Computed values

Formula  Symmetry  Case  Method  Remark  Result
Mg4ScSe5  I4/mmm  (100) surface, 5.8 Å film  hybrid DFT (HSE06)  -  calculated band gap 0.00 eV
Cl3KTc  Cc  point defect S_{Cl} (site 1 of 6), 1 in 24  DD-RSH-CAM  doubtful  calculated widest gap near the Fermi level 3.450 eV
CMo4N7Zr4  Pm  neutral point defect Va_{Mo} (site 3 of 4), 32-atom cell  DFT (r2SCAN)  -  mean outward shift of the defect site's first shell of neighbours 0.129 Å; largest shift of a host atom 0.614 Å
YCu3Al2  Cmcm  Lu substituting for Y, 1 in 4  hybrid DFT (HSE06)  -  density of states within about 0.4 eV of the Fermi level 0.330 states/eV per atom
Al2AuZr  P4/mmm  neutral point defect Va_{Al}, 32-atom cell, from the pure elements  DFT (r2SCAN)  -  formation energy 2.01 eV
Ir2Si2Sr  I4/mmm  neutral point defect Va_{Si}, 45-atom cell, from the pure elements  DFT (LDA)  doubtful: it includes the strain energy of another functional's geometry  formation energy 3.70 eV
Pt6ScZn  P4/mmm  point defect Ag_{Zn}, 1 in 4  DFT (PBEsol)  -  substitution energy 1.68 eV
In6NAs5  Cm  neutral In vacancy (site 2 of 4), 36-atom cell, from the pure elements  DFT (LDA)  doubtful: it includes the strain energy of another functional's geometry  formation energy 3.32 eV
HgTe6Zn5  P-4m2  neutral point defect Va_{Zn} (site 2 of 3), 24-atom cell  DFT (r2SCAN)  doubtful: the moment doesn't fit the electron count, so bands are partly filled on this k-mesh  net spin moment of the cell 0.735 μB; largest spin moment on one atom 0.151 μB
Al3NiPt2  R3m  point defect In_{Al} (site 1 of 3), 1 in 12  DFT (r2SCAN)  -  substitution energy 1.15 eV
MgScCo4B4  P4/mmm  neutral Co-on-B antisite (site 2 of 2), 40-atom cell  hybrid DFT (HSE06)  -  density of states within about 0.4 eV of the Fermi level 0.287 states/eV per atom
ScZrSi  P4/nmm  neutral Zr-on-Sc antisite, 24-atom cell  DFT (PBEsol)  -  density of states within about 0.4 eV of the Fermi level 0.824 states/eV per atom
GePdSe4  P2/m  isolated sheet, 2 layers  vdW-DF-cx  -  ionization potential 5.66 eV
ScCo2C  P6222  neutral Co vacancy, 36-atom cell  DFT (r2SCAN)  -  density of states within about 0.4 eV of the Fermi level 0.731 states/eV per atom
TaRh  P2/m  (001) surface, 4.5 Å film  PET-MAD-S 1.6 (machine-learned potential)  -  surface energy 2.20 J/m²
Al3Cu2Hf2NiSc  Amm2  (010) surface, 5.6 Å film  DFT (PBEsol)  -  work function 3.59 eV
hexagonal RuScSi  -  (10-10) surface, 17.8 Å film  DFT (r2SCAN)  -  mean distance to the nearest neighbour 2.540 Å; distance between the film's outermost nuclei 16.55 Å; shortest distance between two atoms 2.378 Å
H6Li4Ru  R-3c  neutral point defect Va_{Li} (6-fold site), 44-atom cell  hybrid DFT (HSE06)  -  calculated widest gap near the Fermi level 2.015 eV; calculated gap between filled and empty levels 0.646 eV; net spin moment of the cell 1 μB; largest spin moment on one atom 0.287 μB
Ba2Mg2OSb2  P63/mmc  neutral point defect Va_{Sb}, 42-atom cell, from the pure elements  WC  doubtful: it includes the strain energy of another functional's geometry  formation energy 3.64 eV
Au4Mg4Sr3  Immm  -  DFT (r2SCAN)  -  density of states within about 0.4 eV of the Fermi level 0.461 states/eV per atom
MgLaPd2Ge2  -  (10-10) film, about 8 Å thick (on the ordered crystal's own axes), with Pt for the outermost Pd  HISS+SOC  doubtful  work function 3.81 eV
AgGaZn2  P4/mmm  -  MACE-MPA-0 (machine-learned potential)  -  lowest optical phonon at the zone centre (negative if imaginary) 70.42 cm⁻¹
AsCoTi  Pnma  (010) surface, 7.3 Å film  DFT (PBEsol)  -  surface energy 2.41 J/m²
Co2Mn3  C2/c  (001) surface, 11.7 Å film  optPBE-vdW  doubtful  work function 4.60 eV
Ca2SnTe3  P-3m1  (11-20) surface, 6.7 Å film  HISS  -  calculated band gap 0.65 eV
MgZrPdAg  F-43m  (110) surface, 13.9 Å film  TM  -  density of states within about 0.2 eV of the Fermi level 0.667 states/eV per atom
CrF5K2O  C2/c  neutral point defect Va_{K}, 36-atom cell, from the pure elements  DFT (PBEsol)  -  formation energy 4.72 eV
chalcopyrite BCuSe2  -  point defect Bi_{Cu}, 1 in 10  AM05  -  calculated widest gap near the Fermi level 0.750 eV; calculated gap between filled and empty levels 0.182 eV
Ir3U  Pm-3m  (111) surface, 9.2 Å film  LDA+SOC  -  work function 4.58 eV
GeNi5  Cmmm  (010) surface, 10.4 Å film  DFT (r2SCAN)  -  mean distance to the nearest neighbour 2.435 Å; distance between the film's outermost nuclei 8.556 Å; shortest distance between two atoms 2.408 Å
Al4AsPSb2  P3m1  (11-20) surface, 4.1 Å film  DFT (LDA)  doubtful: it includes the strain energy of another functional's geometry  surface energy 0.60 J/m²
ordered Si0.5Sn0.375Ge0.125  P-43m  -  PET-OMat-S (machine-learned potential)  -  Vickers hardness (empirical estimate) 5.671 GPa